We ran PET-OMat-S+D3(BJ) (machine-learned potential) on In₂TeSe (R3m, No. 160) and found that its min. optical phonon freq. at Γ (imag. as negative) is 35.73 cm-1.
When CoNiAl₂ (P4/mmm, No. 123) (+2.4% biaxial strain in the (100) plane, other dimensions held) is calculated with LDA, the min. optical phonon freq. at Γ (imag. as negative) is 171.3 cm-1.
When Sn₃Si₂GeO₁₂ (P2, No. 3) is calculated with r²SCAN, the min. optical phonon freq. at Γ (imag. as negative) is 59.64 cm-1.
We ran r²SCAN+D3(BJ) on ZrI4 (P-43m) and found that its min. optical phonon freq. at Γ (imag. as negative) is 36.38 cm-1.
We ran r²SCAN on a sheet of Mo2SSe3 (+2.25% biaxial strain in its plane) and found that its min. optical phonon freq. at Γ (imag. as negative) is 111.6 cm-1.
We ran SevenNet-l3i5 (machine-learned potential) on NbMo₃ (Cmmm, No. 65) and found that its min. optical phonon freq. at Γ (imag. as negative) is 73.16 cm-1.
When CdCo₃O₄ (Pm, No. 6) is calculated with MACE-MPA-0 (machine-learned potential) (remark: not the ground state), the min. optical phonon freq. at Γ (imag. as negative) is 68.66 cm-1.
When MgPbN₂ (P3m1, No. 156) (at 12 GPa) is calculated with SCAN, the min. optical phonon freq. at Γ (imag. as negative) is 96.46 cm-1.
When TiN (-1.5% biaxial strain in the (001) plane) is calculated with revPBE, the min. optical phonon freq. at Γ (imag. as negative) is 465.2 cm-1.
When GaAlN₂ (P6̄m2, No. 187) is calculated with PET-OMAD-S (machine-learned potential), the min. optical phonon freq. at Γ (imag. as negative) is -254.7 cm-1.
When CuPt-ordered In2PAs (R3m) (+1% uniaxial strain along [0001]) is calculated with PBE, the min. optical phonon freq. at Γ (imag. as negative) is 48.52 cm-1.
We ran r²SCAN on Ga₂PAs (Pmn2₁, No. 31) (-1% biaxial strain in the (001) plane) and found that its min. optical phonon freq. at Γ (imag. as negative) is 77.64 cm-1, its one-third of the trace of the high-frequency dielectric tensor is 10.26 and its polarization-averaged long-wavelength refractive index is 3.203.
When LiInO₂ (P4/mmm, No. 123) (at 10 GPa) is calculated with vdW-DF2, the min. optical phonon freq. at Γ (imag. as negative) is -408.6 cm-1.
When Mg2CdZnO4 (P3m1) (-1% biaxial strain in the (11-20) plane) is calculated with PET-OMat-S (machine-learned potential), the min. optical phonon freq. at Γ (imag. as negative) is 58.85 cm-1.
When Sc₂I₃Br₃ (R3, No. 146) is calculated with SevenNet-0+D3(BJ) (machine-learned potential), the min. optical phonon freq. at Γ (imag. as negative) is 41.02 cm-1.
When Ti₂AlC MAX phase (at 9 GPa) is calculated with PET-OMat-S (machine-learned potential), the min. optical phonon freq. at Γ (imag. as negative) is 100.8 cm-1.